According to r2SCAN+rVV10, a ferroelectric Pca2_1 HfO2(001) film sandwiched between W(110) electrodes under short-circuit conditions (10 cation planes thick, bcc W strained to fit the film, abrupt single-domain model, polarization counted from cubic fluorite) (remark: this method missed its lab check; includes any change in the interface's bonding) has an electron barrier change ΔΦn upon polarization switching (away from the electrode minus toward it) of -0.48 eV and an eff. screening length of -0.037 Å.